DFT results

| Compound | Symmetry | Case | Method | Average DOS within approximately ±0.2 eV of the Fermi level [states/eV per atom] |
|---|---|---|---|---|
| Ge2NbSi4W2 | Fmm2 | - | PBEsol | 0.284 |
| Ga2Mn2SiY2 | C2/m | - | r2SCAN | 0.615 |
| Y4AgAuZn2 | Pmm2 | - | PBEsol | 0.767 |
| Hf2N5V3 | P-6m2 | constrained to the Nb2V3N5 lattice | LDA | 0.371 |